DFT results

α-cristobalite SiO2(101) with a single-silanol density of 4.9 nm⁻², band of the Zn-O stretch of O bonded to Hf and Zn (mixed with the bend of OH bonded to Hf and Si; the lower in wavenumber of 2 such; one mode per cell) at the reacting site after the step Hf-O-H* + ZnEt2 → Hf-O-ZnEt* + C2H6 (earlier: HfCl4 binds at O-H and loses Cl as HCl, then H2O replaces the grafted group's Cl with OH, releasing HCl (three times)), 1.6 nm² cell by PBEsol (remark: such values missed their lab check in r2SCAN+rVV10; another conformer than in r2SCAN+rVV10; the product may have lower forms; less sure, as it couples to atoms that were held) => harmonic wavenumber 479 cm-1